Calculated properties

According to DFT (r2SCAN), a (1 0 1)-oriented Zr₄CuAs surface [P4/mcc, tetragonal] (thickness t = 4.1 Å) has a surface energy of 1.63 J/m².
According to DFT (r2SCAN), Nb₃WMo₂ [Imma, orthorhombic] has a formation energy of -0.10 eV per atom.
At the MACE-MPA-0 (machine-learned potential) level, Be₄Sn₄P₄BiSb₃ [P1, triclinic] shows a shear modulus (Hill average) of 28.15 GPa, a Young's modulus (Hill average) of 72.62 GPa, a highest zone-centre vibration of the computed cell of 544.2 cm⁻¹, an energy of mixing from BeSnPBi and BeSnPSb in the Cc structure of 0.841 meV/atom, a Poisson's ratio (Hill average) of 0.290 and a longitudinal speed of sound in a polycrystal of 4.263 km/s.
At the rev-vdW-DF2 level, a neutral platinum antisite on the silicon site (9-fold site) in Pt₂NiSi₄ [R-3m, rhombohedral] (supercell of 28 atoms) shows a density of states within about 0.4 eV of the Fermi level of 0.359 states/eV per atom.
At the mBEEF level, a (1 0 0)-oriented KIO₂F₂ surface [Pca2₁, orthorhombic] (thickness t = 8.3 Å) shows an electron affinity of 2.24 eV.
According to DFT (r2SCAN), nitrogen at the oxygen position in Ra₂YOsO₆ [Fm-3m, cubic] (1 in every 18 substituted) (remark: not the ground state) has a net spin moment of the cell of 5.985 μB and a largest spin moment on one atom of 1.557 μB.
At the optB88-vdW level, Ba2TiRuO6 [P4/mmm] shows a density of states within about 0.4 eV of the Fermi level of 0.371 states/eV per atom.
At the r2SCAN+SOC level, a (1 1 0)-oriented La₄RuAu surface [C2/c, monoclinic] (thickness t = 13.9 Å) shows a density of states within about 0.2 eV of the Fermi level of 0.978 states/eV per atom.
According to hybrid DFT (HSE06), germanium at the antimony position (4-fold site) in Ca₂IrNi₄Sb₃ [C222, orthorhombic] (1 in every 9 substituted) (remark: doubtful: it includes the strain energy of another functional's geometry) has a substitution energy of 0.30 eV.
According to DFT (r2SCAN), neutral interstitial xenon in CaLa₃Se₄ [Pm-3m, cubic] (supercell of 32 atoms) has a density of states within about 0.4 eV of the Fermi level of 0.478 states/eV per atom.
According to PBEsol+U, chromium at the vanadium position in TiVO₄ [Pca2₁, orthorhombic] (12.5% Cr doping) has a net spin moment of the cell of 9.001 μB and a largest spin moment on one atom of 2.942 μB.
According to MACE-MPA-0 (machine-learned potential), a neutral vacancy on the oxygen sublattice in Pd₆BiO₈ [Fm-3m, cubic] (relative to the pure elements, supercell of 30 atoms) has a formation energy of 3.06 eV.
According to r2SCAN+SOC, a (10-10)-oriented Ti₂Ru₃Ga surface [P-3m1, trigonal] (thickness t = 3.7 Å) (remark: doubtful) has a density of states within about 0.2 eV of the Fermi level of 1.045 states/eV per atom.
At the DFT (r2SCAN) level, the (10-10) surface of AgAl5 [P-3m1] (12.4 Å film) shows a mean distance to the nearest neighbour of 2.753 Å, a distance between the film's outermost nuclei of 11.48 Å and a shortest distance between two atoms of 2.717 Å.
According to DFT-LDA, TiSbSe₄ [C2/m, monoclinic] has a density of states within about 0.2 eV of the Fermi level of 0.462 states/eV per atom, a shear modulus (Hill average) of 20.83 GPa, a Young's modulus (Hill average) of 54.03 GPa and a Poisson's ratio (Hill average) of 0.297.
At the DFT (PBEsol) level, the (001) surface of Zr3NbN3 [Cmcm] (6.9 Å film) shows a density of states within about 0.2 eV of the Fermi level of 0.577 states/eV per atom.